Relaxed structures from a DFT study of an O vacancy near the interface of amorphous La2O3 on amorphous SiO2

They can include metastable forms and reference structures, such as a clean host or a free molecule. Learned potentials proposed many of the starting structures, and made any amorphous part.

A reaction's end (HLa36O123Si35, charge +1), relaxed in HSE06:
195
Lattice="11 0 0 0 11 0 0 0 26.0342" pbc="T T T"
La 4.963 10.529 0.015
Si 1.396 3.917 0.062
O 5.678 8.173 0.253
O 1.023 8.259 0.257
La 1.356 0.888 0.442
O 7.443 10.823 0.577
O 9.992 0.463 0.842
La 8.791 3.05 0.82
O 2.768 3.389 0.831
O 0.168 3.262 0.888
La 10.387 6.542 0.859
O 3.074 10.514 1.045
La 2.878 7.215 1.365
O 6.091 3.443 1.535
O 8.896 4.944 2.286
O 5.439 10.769 2.388
O 9.398 8.191 2.455
O 1.014 6.32 2.566
La 7.224 9.1 2.55
La 6.53 5.479 2.746
O 1.261 0.824 2.939
O 8.546 2.048 2.92
O 4.162 5.818 2.912
La 10.086 0.045 3.29
La 6.268 1.789 3.326
La 2.689 4.087 3.255
O 3.096 8.446 3.309
La 3.266 10.686 3.394
O 6.398 7.546 4.066
O 3.786 2.301 4.175
La 10.89 7.419 4.238
La 9.473 3.869 4.333
O 6.816 4.14 4.474
O 7.986 10.134 4.495
O 0.9 3.909 4.779
La 4.025 7.193 4.944
O 0.083 9.612 4.855
O 10.24 1.63 5.06
La 1.483 1.694 5.463
O 6.396 1.564 5.6
O 3.567 4.982 5.611
O 9.582 5.901 5.653
O 2.957 10.718 5.939
O 1.687 7.34 5.971
La 7.466 8.386 6.136
La 5.307 3.515 6.183
La 8.42 0.869 6.329
La 1.478 5.156 6.767
O 5.291 8.082 6.906
La 1.26 9.484 6.875
O 1.607 2.725 7.543
O 8.696 2.975 7.587
O 7.362 10.252 7.602
La 4.836 10.383 7.741
O 10.56 0.135 7.863
La 8.741 5.53 7.907
O 6.183 4.846 8.095
O 8.731 7.823 8.079
O 5.057 1.883 8.257
O 2.818 9.456 8.534
O 10.897 5.112 8.567
O 2.898 5.293 8.818
La 10.62 2.503 8.914
La 4.779 6.704 8.993
La 9.297 9.792 9.215
La 3.197 2.809 9.254
La 7.022 2.81 9.28
O 5.192 9.12 9.819
O 8.907 1.315 10.084
O 8.402 4.497 10.195
La 1.149 5.831 10.419
O 1.136 3.492 10.567
O 0.228 8.747 10.619
O 2.588 1.02 10.706
La 2.557 9.587 10.734
O 6.062 6.498 11.142
O 3.132 7.11 11.102
O 4.119 3.591 11.462
O 8.53 9.796 11.502
O 6.443 2.122 11.616
La 6.445 8.74 11.551
La 7.969 5.267 12.17
La 8.597 1.128 12.261
La 1.947 2.437 12.373
Si 5.29 2.934 12.391
O 10.659 6.248 12.579
La 4.229 5.958 12.718
La 10.321 8.751 12.73
O 4.788 10.087 12.94
O 10.951 1.531 12.993
O 1.602 9.863 13.048
O 1.896 4.955 13.095
O 5.884 4.212 13.174
O 4.388 1.809 13.3
O 8.819 3.358 13.293
O 8.136 7.552 13.357
H 4.912 9.254 13.492
Si 0.582 5.624 13.762
O 5.613 7.769 13.828
Si 4.412 0.335 14.014
O 9.71 10.67 14.136
Si 2.231 10.352 14.438
Si 10.71 0.875 14.469
Si 7.073 7.789 14.56
Si 9.468 3.55 14.749
O 10.728 4.592 14.685
O 1.044 6.909 14.74
O 5.714 0.394 14.981
O 1.152 0.39 15.131
O 7.273 9.264 15.23
O 10.017 2.117 15.318
O 2.618 8.982 15.268
O 3.542 6.37 15.369
Si 2.283 7.44 15.642
O 8.289 4.2 15.685
O 7.317 6.677 15.728
Si 6.638 10.524 16.003
O 5.642 4.796 16.205
Si 7.232 5.204 16.392
O 7.785 0.487 16.604
Si 4.225 5.455 16.593
O 3.107 4.349 16.975
O 5.624 10.014 17.13
O 2.086 7.444 17.248
O 0.992 2.869 17.73
O 4.443 6.488 17.817
Si 8.28 1.172 17.984
O 7.606 5.191 17.98
O 9.885 1.35 18.099
O 7.575 2.611 18.215
Si 2.404 3.511 18.174
Si 3.27 7.471 18.375
O 3.453 2.345 18.556
Si 10.759 2.558 18.743
O 3.861 8.926 18.654
Si 5.199 9.809 18.661
O 9.783 3.852 18.871
Si 8.164 3.968 18.895
O 7.818 0.246 19.197
O 4.854 0.231 19.343
O 1.995 4.438 19.444
O 6.443 9.074 19.421
O 2.712 6.904 19.744
Si 3.785 1.345 19.783
Si 7.647 9.942 20.089
O 0.336 2.178 20.213
O 2.439 0.602 20.266
O 9.093 9.237 20.256
O 7.69 4.092 20.435
Si 2.498 5.522 20.528
O 4.406 2.263 20.965
Si 1.113 1.051 21.091
O 3.89 4.92 21.077
O 0.386 8.23 21.168
O 0.09 10.823 21.202
Si 10.314 9.424 21.329
O 7.062 10.428 21.505
O 1.507 5.94 21.747
Si 4.42 3.613 21.846
Si 7.481 3.86 22.015
Si 1.398 7.51 22.21
O 2.929 8.1 22.165
O 5.9 3.922 22.366
O 1.658 1.611 22.508
O 8.003 2.403 22.527
O 9.613 9.388 22.768
O 8.171 5.035 22.863
O 4.835 9.733 22.936
Si 6.382 10.186 22.912
O 3.521 3.399 23.176
Si 3.937 8.442 23.363
O 6.383 0.595 23.715
O 0.9 7.835 23.707
O 7.216 9.081 23.743
Si 2.491 2.243 23.753
O 4.96 7.275 23.783
Si 7.578 1.709 23.942
Si 8.793 8.738 23.962
O 9.008 7.161 24.084
Si 8.307 5.713 24.323
O 8.834 0.913 24.599
O 1.397 3.025 24.676
O 3.105 8.808 24.719
O 0.993 10.417 24.711
O 3.412 1.388 24.764
Si 1.403 8.909 24.876
O 7.03 2.773 24.989
O 6.855 6.003 25.024
Si 5.52 6.91 25.284
O 9.197 4.949 25.384
O 9.246 9.365 25.372
La 4.887 3.61 25.68
Si 8.874 10.87 25.891
O 1.376 5.491 25.954
O 4.507 5.869 25.978
